Computed values

## Mg3HgCl8 (space group R-3m)
r2SCAN+rVV10 shifted to the HSE06 gap results
refractive index at 589 nm (across c): 1.83
refractive index at 589 nm (along c): 1.78

## Ca2PtBi (space group P4/mmm)
r2SCAN+rVV10 results
mean Bader basin volume (Ca): 13.9 Å³
mean Bader basin volume (Pt): 32.0 Å³
mean Bader basin volume (Bi): 40.1 Å³

## Sc4Ni2CuZn (space group R-3m)
DFT (r2SCAN) results
volume: 16.6 Å³/atom

## Ag5PTe6 (space group C2/m)
r2SCAN+rVV10 results
calculated band gap with spin-orbit coupling: 0.00 eV

## rubidium monosilicide (RbSi) (space group I4_1/acd)
DFT (r2SCAN) results
mean electron mass: 0.43 m_e

## Cs2CaMgBi2 (space group P-4m2)
r2SCAN+rVV10 results
distance to the next valence band: 0.00 eV

## ScCoAl2 (space group Pnma)
DFT (r2SCAN) results
nearest neighbours (Co–Al): 2.38 Å
nearest neighbours (Sc–Co): 2.57 Å

## TlGeSbO6 (space group P-31c)
DFT (r2SCAN) results
volume: 11.9 Å³/atom